Computed values

## Cu2ZnSiSe2S2 (space group C2)
r2SCAN results
mean phonon frequency ⟨ω⟩ for Cu atoms: 121 cm⁻¹
mean phonon frequency ⟨ω⟩ for Zn atoms: 139 cm⁻¹
mean phonon frequency ⟨ω⟩ for Si atoms: 361 cm⁻¹
mean phonon frequency ⟨ω⟩ for Se atoms: 166 cm⁻¹
mean phonon frequency ⟨ω⟩ for S atoms: 282 cm⁻¹

## α-AlF3 (space group R-3c)
r2SCAN results
298 K rms displacement ⟨u_c²⟩^(1/2) of aluminum atoms: 0.061 Å
√⟨u_⊥c²⟩ of Al at 298 K: 0.063 Å
298 K rms displacement ⟨u_c²⟩^(1/2) of fluorine atoms: 0.088 Å
√⟨u_⊥c²⟩ of F at 298 K: 0.086 Å

## elpasolite Cs2NaErF6, n-type carriers
HSE06 results
Seebeck coefficient at room temperature and a carrier concentration of 1e+18 cm⁻³: -390 uV/K
Seebeck coefficient at room temperature and a carrier concentration of 1e+19 cm⁻³: -201 uV/K
Seebeck coefficient at room temperature and a carrier concentration of 1e+20 cm⁻³: -62 uV/K

## Gd2Hf2O5S2 (space group I4/mmm)
r2SCAN results
magnetic moment: 0.0 μB/atom